Calculated properties

compound; symmetry; case; theory; shortest Pt–P separation, defect charge -2 [Å]; magnitude of the Pt displacement from its lattice site for defect charge -2 [Å]
InAl3P4; P-43m; Pt on Al's site, an ordered alloy; r²SCAN; 2.36; 0.02